{"compound": "O6TiZr2", "space_group": "P42/mnm", "method": "an optimally tuned hybrid (PBE-based)", "tuned percentage of short-range HF exchange [%]": 23.6, "Wannier spread Ω of the orbital used for tuning [Å²]": 1.11}